Simulation summary

the Cr + Ge system (two neutral atoms in free space) (lowest electronic state found, spin-unrestricted) was studied in scalar-relativistic r2SCAN, where its net number of unpaired spins (0.25 Å apart) equals 0.00, its net number of unpaired spins (0.3 Å apart) equals 0.00, its net number of unpaired spins (0.35 Å apart) equals 0.00, its net number of unpaired spins (0.4 Å apart) equals 0.00, its net number of unpaired spins (0.45 Å apart) equals 0.00 and its net number of unpaired spins (0.5 Å apart) equals 0.00.
the Ti + Ni system (two neutral atoms in free space) (lowest electronic state found, spin-unrestricted) was studied in scalar-relativistic MP2 (remark: unlike r2SCAN's), where its net number of unpaired spins (1.5 Å apart) equals 0.00 and its net number of unpaired spins (1.6 Å apart) equals 0.00.
the Sb + Au system (two neutral atoms in free space) (lowest electronic state found, spin-unrestricted) was studied in scalar-relativistic r2SCAN, where its net number of unpaired spins (1.5 Å apart) equals 2, its net number of unpaired spins (1.6 Å apart) equals 2, its net number of unpaired spins (1.8 Å apart) equals 2, its net number of unpaired spins (2 Å apart) equals 2, its net number of unpaired spins (2.2 Å apart) equals 2 and its net number of unpaired spins (2.4 Å apart) equals 2.
the Mo + Rh system (two neutral atoms in free space) (lowest electronic state found, spin-unrestricted) was studied in scalar-relativistic Hartree-Fock (remark: unlike r2SCAN's), where its net number of unpaired spins (0.4 Å apart) equals 3, its net number of unpaired spins (0.45 Å apart) equals 3 and its net number of unpaired spins (0.7 Å apart) equals 5.
an isolated pair of neutral Rb and Lu atoms (lowest electronic state found, spin-unrestricted) was studied in scalar-relativistic r2SCAN, where its net number of unpaired spins (3.25 Å apart) equals 2.
Within scalar-relativistic PBE0, the Mo + Ag system (two neutral atoms in free space) (lowest electronic state found, spin-unrestricted) (remark: unlike r2SCAN's) is found to have a net number of unpaired spins (0.3 Å apart) of 1, a net number of unpaired spins (1.2 Å apart) of 1 and a net number of unpaired spins (1.3 Å apart) of 1.
the In + Ta system (two neutral atoms in free space) (lowest electronic state found, spin-unrestricted) was studied in scalar-relativistic PBE0 (remark: unlike r2SCAN's), where its net number of unpaired spins (2.4 Å apart) equals 4.
the N + Fe system (two neutral atoms in free space) (lowest electronic state found, spin-unrestricted) was studied in scalar-relativistic ωB97M-V (remark: unlike r2SCAN's), where its net number of unpaired spins (0.35 Å apart) equals 1, its net number of unpaired spins (0.4 Å apart) equals 1 and its net number of unpaired spins (0.5 Å apart) equals 1.
Within scalar-relativistic r2SCAN, the As + Au system (two neutral atoms in free space) (lowest electronic state found, spin-unrestricted) is found to have a net number of unpaired spins (0.35 Å apart) of 2, a net number of unpaired spins (0.4 Å apart) of 0.00, a net number of unpaired spins (0.45 Å apart) of 0.00, a net number of unpaired spins (0.5 Å apart) of 0.00, a net number of unpaired spins (0.6 Å apart) of 0.00 and a net number of unpaired spins (0.7 Å apart) of 0.00.
an isolated pair of neutral B and Rb atoms (lowest electronic state found, spin-unrestricted) was studied in scalar-relativistic MP2 (remark: unlike r2SCAN's), where its net number of unpaired spins (0.125 Å apart) equals 2, its net number of unpaired spins (0.15 Å apart) equals 2, its net number of unpaired spins (0.2 Å apart) equals 0.00, its net number of unpaired spins (0.25 Å apart) equals 0.00 and its net number of unpaired spins (0.3 Å apart) equals 0.00.
the Cu + Hg system (two neutral atoms in free space) (lowest electronic state found, spin-unrestricted) was studied in scalar-relativistic ωB97M-V (remark: unlike r2SCAN's), where its net number of unpaired spins (1 Å apart) equals 1.
the As + W system (two neutral atoms in free space) (lowest electronic state found, spin-unrestricted) was studied in scalar-relativistic Hartree-Fock (remark: unlike r2SCAN's), where its net number of unpaired spins (1.2 Å apart) equals 3, its net number of unpaired spins (1.3 Å apart) equals 5 and its net number of unpaired spins (1.4 Å apart) equals 5.
Within scalar-relativistic ωB97M-V, the Na + Al system (two neutral atoms in free space) (lowest electronic state found, spin-unrestricted) (remark: unlike r2SCAN's) is found to have a net number of unpaired spins (2.4 Å apart) of 0.00 and a net number of unpaired spins (2.6 Å apart) of 0.00.
an isolated pair of neutral Zn and Te atoms (lowest electronic state found, spin-unrestricted) was studied in scalar-relativistic PBE0 (remark: unlike r2SCAN's), where its net number of unpaired spins (0.4 Å apart) equals 2, its net number of unpaired spins (0.45 Å apart) equals 2 and its net number of unpaired spins (0.6 Å apart) equals 0.00.
the Cs + Pb system (two neutral atoms in free space) (lowest electronic state found, spin-unrestricted) was studied in scalar-relativistic r2SCAN, where its net number of unpaired spins (2.8 Å apart) equals 3 and its net number of unpaired spins (3 Å apart) equals 3.
Within scalar-relativistic MP2, the Li + Re system (two neutral atoms in free space) (lowest electronic state found, spin-unrestricted) (remark: unlike r2SCAN's) is found to have a net number of unpaired spins (0.9 Å apart) of 2 and a net number of unpaired spins (1 Å apart) of 2.
Within scalar-relativistic r2SCAN, the Sc + Pb system (two neutral atoms in free space) (lowest electronic state found, spin-unrestricted) is found to have a net number of unpaired spins (2.2 Å apart) of 1.
the Ni + Tc system (two neutral atoms in free space) (lowest electronic state found, spin-unrestricted) was studied in scalar-relativistic r2SCAN, where its net number of unpaired spins (1.3 Å apart) equals 3, its net number of unpaired spins (1.4 Å apart) equals 3, its net number of unpaired spins (1.5 Å apart) equals 3, its net number of unpaired spins (1.6 Å apart) equals 5, its net number of unpaired spins (1.8 Å apart) equals 5 and its net number of unpaired spins (2 Å apart) equals 5.
Within scalar-relativistic LDA, the Ni + As system (two neutral atoms in free space) (lowest electronic state found, spin-unrestricted) (remark: unlike r2SCAN's) is found to have a net number of unpaired spins (0.45 Å apart) of 1, a net number of unpaired spins (1.3 Å apart) of 1 and a net number of unpaired spins (2 Å apart) of 1.
the Ne + Tl system (two neutral atoms in free space) (lowest electronic state found, spin-unrestricted) was studied in scalar-relativistic LDA (remark: unlike r2SCAN's), where its net number of unpaired spins (0.9 Å apart) equals 1 and its net number of unpaired spins (1.1 Å apart) equals 1.
Within scalar-relativistic r2SCAN, an isolated neutral Fe–Fe atom pair (lowest electronic state found, spin-unrestricted) is found to have a net number of unpaired spins (1.3 Å apart) of 2, a net number of unpaired spins (1.4 Å apart) of 4, a net number of unpaired spins (1.5 Å apart) of 4, a net number of unpaired spins (1.6 Å apart) of 4, a net number of unpaired spins (1.8 Å apart) of 6 and a net number of unpaired spins (2 Å apart) of 8.
an isolated pair of neutral Li and Sr atoms (lowest electronic state found, spin-unrestricted) was studied in scalar-relativistic r2SCAN, where its net number of unpaired spins (0.35 Å apart) equals 3, its net number of unpaired spins (0.4 Å apart) equals 3, its net number of unpaired spins (0.45 Å apart) equals 3, its net number of unpaired spins (0.5 Å apart) equals 3, its net number of unpaired spins (0.6 Å apart) equals 3 and its net number of unpaired spins (0.7 Å apart) equals 3.
Within scalar-relativistic ωB97M-V, the P + Ni system (two neutral atoms in free space) (lowest electronic state found, spin-unrestricted) (remark: unlike r2SCAN's) is found to have a net number of unpaired spins (0.8 Å apart) of 1 and a net number of unpaired spins (1.8 Å apart) of 3.
the Se + La system (two neutral atoms in free space) (lowest electronic state found, spin-unrestricted) was studied in scalar-relativistic PBE0 (remark: unlike r2SCAN's), where its net number of unpaired spins (1.1 Å apart) equals 1.